DFT results

crystal; space group; method; remark; energy relative to the C2/m structure [meV/atom]
SbSe2; P63/mmc; r²SCAN+rVV10; doubtful: it includes the strain energy of another functional's geometry; 259.8